DFT results

Task: estimate the HSE06 on r2SCAN geometries result for an O atom (bonded to 1 In and 3 Ga at 1.93 to 2.43 Å) in amorphous oxide of In and Ga in the atomic ratio 1:2 (no defects, quench #3) (remark: such values missed their lab check; a learned potential made the glass; the sign means little, as η is near 1).
Answer: ¹⁷O quadrupolar coupling constant C_Q 2.91 MHz

Q: What does r2SCAN+rVV10 give for an orthorhombic (Pca2_1) HfO₂(001) ferroelectric capacitor with W(110) electrodes at zero bias (8 cation planes thick, bcc W strained to fit the film, abrupt single-domain model, polarization counted from cubic fluorite, with 1 O removed for each outermost cation at its top interface, polarized toward the top interface, planes counted from the interface that the polarization points away from) (remark: not checked against measurements)?
A: The N(EF) in cation plane 7 is 0.050 per eV per cation and the N(EF) in cation plane 8 is 0.41 per eV per cation.

Q: What does r2SCAN give for oxygen vacancy with 2 incorporated hydrogen atoms near the interface of amorphous ZrO₂ on amorphous SiO₂ (a-ZrO₂ side of interface 1, d = 0.3 Å) (remark: one site in one model; a metastable level in HSE06; the glass itself may hold the carrier; the passivant doesn't stay bonded at the defect; the defect moves or rebonds away from this site; the same calculation in HSE06 missed its lab check)?
A: The thermodynamic transition level ε(+3/+2) relative to the valence band maximum of amorphous ZrO₂ is 0.97 eV.

Q: What does rev-vdW-DF2 give for atomic N on the stepped Rh(211) surface (1.4 N atoms/nm², most stable site)?
A: The maximum displacement of the host atoms is 0.15 Å and the elastic energy of the host crystal is 0.26 eV.

Task: estimate the HISS result for a V_O–N complex near the Al₂SiO₅/GaN(0001) interface (0.8 Å into amorphous Al₂SiO₅ from interface 1 (Ga face, (0001), of GaN)) (remark: one site in one model; shallow levels aren't counted).
Answer: stable charge state q at EF = EV (GaN) 3 e and equilibrium charge state with EF at the conduction band edge of GaN -1 e

Q: What does rev-vdW-DF2//r2SCAN+rVV10 give for the etch step (*N)2SiF2 + HCl(g) → (*N)SiClF2 + *NH (HCl breaking the Si-N back bond; once the site has reacted with 1 HF) on amorphous Si3N4 with 4.3 NH2 and 4.3 NH per nm² (at the Si that starts bonded to F at 1.59, F at 1.60, N at 1.71 and N at 1.73 Å, whose 1.71 Å bond breaks, 1.16 nm² cell) (remark: r2SCAN+rVV10 missed its lab check on barriers; a higher saddle may lie on the way; its edge-sharing tetrahedra may be unusually reactive; one patch of a glass that a learned potential made; one site of one small amorphous model; the saddle covers only a later part of the step; the saddle may be that of another motion; the surface is metastable, as it has a lower form)?
A: The relative TS energy (separated reactants = 0) is 0.52 eV.

Task: estimate the LAK on r2SCAN geometries result for an O atom (bonded to 1 In, 1 Ga and 1 Zn; 3.48 Å from the defect) at an O vacancy with one H 3.7 Å away (charge -1; as H on metal; the missing O was bonded to 1 In and 2 Zn; the metals nearest to the vacant site are In at 1.7 Å, Zn at 1.8 Å, Zn at 1.9 Å, Zn at 2.5 Å and Zn at 3.2 Å) in InGaZnO₄ in a low-density amorphous state at 5.24 g/cm³ (remark: such values missed their lab check; a learned potential made the glass; metals trap two of the electrons, and in HSE06 such forms are almost never as stable as charge +1).
Answer: ¹⁷O quadrupolar coupling constant C_Q 5.20 MHz

Task: estimate the LAK on r2SCAN geometries result for a Ga atom (bonded to 4 O; 2.69 Å from the defect) at interstitial H (charge -1; as H on metal; nearest metals Zn at 1.6 Å, Zn at 1.6 Å, Ga at 2.7 Å, Ga at 3.0 Å and Ga at 3.4 Å) in amorphous oxide of Ga and Zn in the atomic ratio 1:1 (remark: such values missed their lab check; a learned potential made the glass; usually not the lowest form at this charge; includes a lasting rearrangement of the glass).
Answer: ⁷¹Ga quadrupolar coupling constant C_Q 13.2 MHz